Simulation summary

[DFT (LDA)] nonpolar Pbcn phase of HfO2 with 3.12% cation-site Sc and 1.56% anion-site H substitution, cell and ions relaxed to zero stress, single Hf31ScO63H SQS cell (remark: not checked against measurements): energy above the polar orthorhombic phase (Pca2_1) = 130.2 meV per formula unit
[RPBE] a Ga dangling bond (backed by three N) near the interface of SiO2 on the polar faces of GaN, 0.7 Å into the GaN from interface 1, the Ga face, (0001), of GaN against SiO2, total charge 0, reaction: Ga• + HCl → Ga-Cl + H (remark: one path at one site in one model; the released atom ends up bonded, not free; an end point may not be fully relaxed; the path dips below its start; not checked against measurements): energy change of the reaction (products minus reactants) = 0.71 eV
[optB88-vdW//rev-vdW-DF2] reaction Co(iPr-amd)2(g) + CH3CH2OH(g) → Co(s) + 2 HiPr-amd(g) + CH3CHO(g), HiPr-amd: N,N'-diisopropylacetamidine, iPr-amd: N,N'-diisopropylacetamidinate (remark: this method missed its lab check, putting depositions too far uphill): E_elec(products) − E_elec(reactants) = -0.79 eV, ΔG at 200 °C with each gas at 1 bar = -1.84 eV, ΔG at 300 °C with each gas at 1 bar = -2.04 eV, ΔG at 400 °C with each gas at 1 bar = -2.24 eV
[r2SCAN+rVV10] free-standing (111) slab of polar orthorhombic (Pca21) HfO2 with 6 cation layers, polarization along c, 1 OH⁻ adsorbed on the positive surface and 1 H⁺ on the negative surface per 45 Å² cell (remark: not checked against measurements): mean bond length of oxygen with 2 cation neighbours on the negatively polarised face = 2.00 Å, mean net atomic charge from Bader analysis for oxygen bonded to 2 cations on the face at the negative end of the polarisation = -1.28 e, mean bond length of oxygen with 3 cation neighbours on the negatively polarised face = 2.14 Å, mean net atomic charge from Bader analysis for oxygen bonded to 3 cations on the face at the negative end of the polarisation = -1.33 e, mean bond length of oxygen with 4 cation neighbours on the negatively polarised face = 2.17 Å, mean net atomic charge from Bader analysis for oxygen bonded to 4 cations on the face at the negative end of the polarisation = -1.33 e
[DFT-r2SCAN] amorphous In-Ga oxide (In:Ga = 3:1), 18 Ga atoms, defect-free, quenched sample 7 (remark: not checked against measurements; a learned potential made the glass): site-to-site standard deviation of the initial-state gallium 1s core-level shift = 0.25 eV, most negative Ga 1s core-level binding-energy shift from the average (initial-state approximation) = -0.41 eV, highest initial-state Ga 1s core-level shift (CLS) with respect to the atoms' mean binding energy = 0.46 eV
[DFT-HSE06] Al8SbAs7 (F-43m), Cd on Al's site, an ordered alloy, on the 16e site with 3 As + 1 Sb neighbours at a mean 2.49 Å (remark: a further charge may be stable; not checked against measurements): most positive stable charge = 0.00 e, minimum stable charge q_min = -1 e
[RPBE//rev-vdW-DF2] reaction AlH3(N(CH3)3)* → AlH3* + N(CH3)3* on Ir(111) precovered with 2.5 Me-amd per nm², 1.61 nm² cell, Me-amd: N,N'-dimethylacetamidinate (remark: the barrier may be too high, as the path starts above the reactants' lowest state; the clean surface's cell may differ in width; the clean surface's value is doubtful): change in transition-state energy from the clean surface, with both energies relative to the gas = 2.29 eV
[DFT-r2SCAN] P substituting for Ti at the coincidence interface of C54 TiSi2(001) with Ru(0001), substituting on the most compressed Ti site, one solute atom per 0.79 nm², matched at 1:3 surface cells, rotated by 29.9°, Ru strained by 2% and 1.4%, with a the shortest axis and c the longest (remark: not checked against measurements; an idealized interface, with no sites tried inside the Ru): solute segregation energy, referenced to a substitutional site in bulk TiSi2 (negative values favour segregation) = -2.03 eV
[PBEsol on r2SCAN geometries] La on Ta's site in amorphous Ta40W35Si25, mean over sites (remark: not checked against measurements; a learned potential made the glass; only 2 sites gave a value): substitution energy relative to bulk La and bulk Ta = 2.73 eV
[rev-vdW-DF2] reaction Ni(CH3NC(CH3)NCH2)(Me-amd)* → Ni(Me-amd)* + CH3NC(CH3)NCH2* on Al-terminated Ni2Al3(10-11), Me-amd: N,N'-dimethylacetamidinate: nickel-nitrogen distance in the activated complex (bond being broken) = 2.79 Å, magnitude of the imaginary frequency at the transition state in the rigid-slab approximation = 73 cm^-1, net Bader charge of the adsorbate at the transition state = -3.93 e, zero-point energy correction to the forward activation energy = -0.01 eV
[DFT-r2SCAN] C (Fd-3m), Pt on C's site, in its lowest form at each charge (remark: the spin is unsure): (+1/0) charge transition level above the VBM = 2.05 eV, ∂(ε(+1/0) − E_VBM)/∂P = 3 meV/GPa, pressure coefficient of EC − ε(+1/0) = 2 meV/GPa
[LC-ωPBE-D3(BJ)/SMD//B3LYP-D4] the aqueous cleavage of the Si-O bond of Si(OH)2F-OH by water, 3 further explicit waters, in pure water, associative path (remark: this method missed its lab check): effective activation Gibbs energy at 25 °C (maximum rise above the lowest preceding minimum, reactants included) = 56.1 kJ mol⁻¹, log10 of the Eyring rate constant per bond (s⁻¹) in pure water at 25 °C = 3.0